Calculated properties

Sr3Ni2O6 (space group R-3c)
functional: r2SCAN
average volume per atom: 12.7 A^3/atom

ScAl2Se4 (space group P-3m1), scheme: MBD-FI, parts: layers
functional: HSE06+TS (on r2SCAN+rVV10's structures)
HSE06+TS exfoliation energy: 21.8 meV/Å^2

Ag2ZnSnS4(213) surface (space group I-4)
functional: r2SCAN
remark: may be polar
surface energy σ: 0.54 J/m^2

Na3VSe4 (space group Pna21)
functional: r2SCAN+rVV10
average volume per atom: 24.5 A^3/atom

W2Co3Si (space group P63/mmc), (10-12) surface
functional: r2SCAN
surface energy σ: 3.00 J/m^2

Li4Be4Sb3As (space group I-42m)
functional: r2SCAN
B0: 61 GPa

Ti2SnB2 (space group P-6m2)
functional: r2SCAN
elastic shear modulus: 134 GPa
E: 317 GPa

CaV2O5 (space group Pmmn)
functional: r2SCAN
elastic shear modulus: 49 GPa
E: 122 GPa

delafossite AgAlO2 (space group R-3m), interstitial He
functional: r2SCAN
remark: in a cell of 16 atoms
binding energy of a single interstitial He atom: -2.30 eV
ΔV on adding one He atom: 6.0 Å^3

Zr15Ni16Sn14Sb2 (space group Cm)
functional: r2SCAN
highest magnetic moment on any atom: 0.29 μ_B
Js: 0.00 T
unsigned degree of spin polarisation at EF: 0.00 %
lowest energy among non-FM spin configurations, referenced to FM: -7 meV per magnetic atom

Li2CdSnS4 (space group C2/m)
functional: r2SCAN+rVV10
calculated band-gap energy: 2.07 eV
experimental value: Li2CdSnS4 (Pmn21): optical gap = 3.26 eV (diffuse-reflectance spectroscopy)

Ta3Nb4B4C4 (space group Immm)
functional: r2SCAN
calculated band-gap energy: 0.00 eV

LiAlS2 (space group I-42d)
functional: r2SCAN
interband spacing to the next-higher band at the electron band edge: 0.83 eV
minimum VB1–VB2 splitting over states near the VBM: 0.09 eV
mh* along the lightest direction: 1.54 m_e
mh* along the heaviest direction: 1.88 m_e
splitting between the spin-up and spin-down valence band maxima: 0.00 eV
splitting between the top two valence bands at the VBM: 0.18 eV

Cs2AuTi9N12 (space group P-1)
functional: r2SCAN
average volume per atom: 16.2 A^3/atom

ScTaB3 (space group Cmcm), no spin
functional: r2SCAN
average volume per atom: 10.4 A^3/atom

LiZn2AlO4 (space group Pmn21)
functional: HSE06
calculated direct gap Eg^dir: 4.47 eV
ρ: 4.32 g/cm³
E_compound − E_competing phases: 4 meV/atom